Formula & Space group & System & Method & Remark & Result \\
\hline
Ce2RuRh3P4 & #115 & - & r2SCAN & - & average volume of cerium atoms by Bader partitioning 18.6 Å³; average volume of ruthenium atoms by Bader partitioning 16.8 Å³; average volume of rhodium atoms by Bader partitioning 16.4 Å³; average volume of phosphorus atoms by Bader partitioning 15.2 Å³ \\
SrY2IrO6 & #14 & - & r2SCAN & - & magnitude of m_s(Ir) with SOC 0.11 Bohr magnetons \\
BaSrZn2 & #26 & - & r2SCAN & - & DOS(E_F) 0.40 per eV per atom \\
HgPuO4 & P21/c & - & r²SCAN+U & - & zz component of the Hg electric-field-gradient tensor in its principal axis system -61.5 ×10²¹ V/m²; EFG asymmetry (Hg) 0.44; magnitude of the Hg quadrupole coupling constant 575 MHz; highest nuclear quadrupole resonance frequency of mercury 297 MHz \\
Mg4CdTe5 & #156 & hole carriers & r²SCAN with spin–orbit coupling & - & maximum power factor divided by relaxation time at 300 K 1.5 ×10¹⁰ W/(m K² s); maximum power factor divided by relaxation time at 600 K 4.8 ×10¹⁰ W/(m K² s); maximum power factor divided by relaxation time at 900 K 11 ×10¹⁰ W/(m K² s) \\
2H-tin(IV) sulfide & - & substitutional Nb on the Sn site (Nb(Sn)), in the growth limit that most favours this defect & r²SCAN+rVV10 with HSE06 band edges & further charges may be stable & E_f(q = -1, E_F = E_VBM) 2.77 eV \\
ErNi2Ge2 & #139 & - & r2SCAN & - & color coordinate a* 3; b* coordinate in CIELAB colour space -2 \\
Sr3PtAu & Cmmm & - & r2SCAN & - & zz component of the Pt electric-field-gradient tensor in its principal axis system 8.14 ×10²¹ V/m²; EFG asymmetry (Pt) 0.79 \\